Simulation summary

r2SCAN meta-GGA predicts that a (01-111)-oriented rhombohedral Sn3SrTe4 surface in R-3m, No. 166 has a r2SCAN energy change on adsorption of H2 without dissociation of -0.10 eV. r2SCAN meta-GGA gives a (010)-oriented CrB-type YGe surface a r2SCAN energy change on adsorption of H2 without dissociation of -0.16 eV.